First-principles data

## MoNbS2Se2 (space group Amm2)
HSE06+D3(BJ) results
theoretical band gap: 0.00 eV

## Cs2CaS2 (space group Ibam, no. 72)
PET-OMat-S (machine-learned potential) results
maximum zone-centre vibrational frequency of the computational cell: 291.5 cm⁻¹

## Ba2LaZrO6 (space group C2/m, no. 12), uniaxial strain ε = -1.6% along [010]
PBEsol results
average DOS within approximately ±0.2 eV of the Fermi level: 0.951 states/eV per atom
strain energy: 1.628 meV atom⁻¹
uniaxial stress (tension positive): -2.069 GPa

## ordered ZnS0.2Se0.6Te0.2 (space group R3m, no. 160)
LDA results
remark: doubtful: it includes the strain energy of another functional's geometry
E_form: -0.61 eV/atom

## Cs2PbZn2Te4 (space group C2/m, no. 12)
PBEsol results
Debye temperature (elastic): 151.7 K

## SrFe2SiP (space group I4mm), on the lattice of CaFe2SiP
HSE06 results
lowest optical phonon frequency at Γ (imaginary shown as negative): 182.3 cm⁻¹

## Cs2SiS3 (space group C2/m, no. 12), under uniaxial strain of -2.25% in the [010] direction, other dimensions fixed
r²SCAN results
remark: without LO-TO splitting
ω_max(Γ): 584 cm⁻¹

## ordered In0.6Al0.4P (space group I-4m2, no. 119)
r²SCAN results
mean atomic volume: 23.5 Å3/atom

## MgLaZnIn2 (space group I4mm, no. 107)
HSE06 results
lowest optical phonon frequency at Γ (imaginary shown as negative): 68.82 cm⁻¹

## gallium niobate (space group F-43m, no. 216)
optB86b-vdW results
average electron effective mass: 0.83 m_0

## ordered LiBa0.5Ca0.5As (space group P-3m1, no. 164)
MACE-MPA-0 (machine-learned potential) results
remark: without LO-TO splitting
ω_max(Γ): 364 cm⁻¹

## MgMn3STe3 (space group C2, no. 5)
LDA results
E_form: -0.11 eV/atom

## ordered AlP0.25As0.5Sb0.25 (space group R3m, no. 160), at 3 GPa
r²SCAN results
remark: without LO-TO splitting
ω_max(Γ): 450 cm⁻¹

## SrAlGaB2O7 (space group R3, no. 146), biaxially strained by +3% in the (0001) plane, cell otherwise fixed
MACE-MPA-0 (machine-learned potential) results
lowest optical phonon frequency at Γ (imaginary shown as negative): 59.95 cm⁻¹

## Rb2HgGeSe4 (space group I-4, no. 82)
LDA results
direction-averaged hole mass mh (harmonic mean): 0.526 m_0

## zinc sulfide (space group P4_2/mnm, no. 136)
vdW-DF3-opt2 results
E_form: -0.84 eV/atom
measured: ZnS (sphalerite, F-43m): formation enthalpy -202.9 kJ/mol, or -1.051 eV/atom (298 K)

## KAgC2 (space group P4/mmm, no. 123), biaxial ε∥ = -0.75%, (110) plane
rMS-RPBEl results
mean atomic volume: 26.2 Å3/atom

## silver(III) oxide (space group Fdd2, no. 43)
PBEsol results
theoretical band gap: 0.44 eV

## platinum(II) sulfide (space group P4_2/m, no. 84), biaxial ε∥ = -0.75%, (001) plane
r²SCAN results
remark: without LO-TO splitting
ω_max(Γ): 444 cm⁻¹

## Ba2Au (space group P-3m1)
MS0 results
theoretical band gap: 0.00 eV

## ZnTl2SiP4 (space group I-42m, no. 121)
PBEsol results
direction-averaged hole mass mh (harmonic mean): 0.103 m_0
shear modulus (VRH average): 35.87 GPa
Young's modulus (Voigt–Reuss–Hill average): 91.97 GPa
elastic tensor component C11: 102.7 GPa
elastic tensor component C12: 52.84 GPa

## Ca2LaRuO6 (space group P-1, no. 2), at the lattice parameters of Ba2LaRuO6
WC results
total magnetic moment per atom: 0.30 μB/atom

## Sc3Ga4Si2 (space group P-62m, no. 189)
r²SCAN results
phonon-limited in-plane resistivity ρab at room temperature: 35.43 μΩ-cm
phonon resistivity ρph parallel to c at room temperature: 57.89 μΩ-cm
λep: 0.378
300 K electron mean free path: 5.437 nm

## CaMgAgLa (space group F-43m)
HSE06 results
mean atomic volume: 29.1 Å3/atom